- Sr3Ag2Mg2P4 (P-3m1), -1% biaxial strain in the (10-10) plane: HSE computed smallest direct gap 1.338 eV, elastic strain energy 1.778 meV atom⁻¹, average of the two in-plane principal stresses (tension taken as positive) -1.240 GPa
- tetragonal HfAu4 (I4/m), -0.5% uniaxial strain along [001]: r2SCAN+SOC density of states N(E) averaged over approximately EF ± 0.2 eV 0.240 states/eV per atom, elastic strain energy 0.048 meV atom⁻¹, stress along the uniaxial loading direction (positive for tension) -0.165 GPa